Simulation summary

When ZnS0.5Te0.5 (alloy) is measured, the band gap is 2.36 eV. At the WC level, Zn2STe (R3m) shows a computed band gap of 0.25 eV.
According to PBEsol, ScAlPAs (Pmm2) has a lattice constant a of 3.980 Å, a lattice constant b of 4.057 Å, a lattice constant c of 5.966 Å, a density of 3.066 g/cm³ and a mean distance to the nearest neighbour of 2.452 Å.
According to LDA, δ′-LiAl3 has a lowest optical phonon at the zone centre (negative if imaginary) of 218.3 cm⁻¹.
At the GFN1-xTB (tight binding) level, a freestanding sheet of WMo2S4TeSe shows a computed smallest direct gap of 1.653 eV.
According to MACE-MPA-0 (machine-learned potential), Na2Li2OTe (R-3m) has a volume of 20.9 Å³ per atom.
At the rigid-ion Morse (force field) level, Zr3TiO8 (I-42m) shows a volume of 11.2 Å³ per atom.
According to SevenNet-l3i5 (machine-learned potential), Li2NbBiO6 (R-3) has a volume of 11.7 Å³ per atom.
At the PBE level, Si2GeO6 (C222) (under biaxial strain of +2% in the (001) plane, other dimensions fixed) shows a computed band gap of 4.16 eV.
At the r2SCAN level, ZrTiN2 (P4/mmm) (at 1.5 GPa) shows a computed band gap of 0.00 eV.
At the PBE level, EuNi2Ge2 (I4/mmm) (remark: doubtful) shows a density of states within about 0.2 eV of the Fermi level of 1.323 states/eV per atom and a spin polarisation near the Fermi level of 45.83 %.
According to PBEsol, FeSbI (Pmn2_1) has a formation energy of -0.08 eV per atom.
At the GFN1-xTB (tight binding) level, Ga3BAs4 (P-43m) shows a Vickers hardness (empirical estimate) of 4.830 GPa, a longitudinal speed of sound in a polycrystal of 4.666 km/s, a transverse speed of sound in a polycrystal of 2.495 km/s and an elastic Debye temperature of 300.8 K.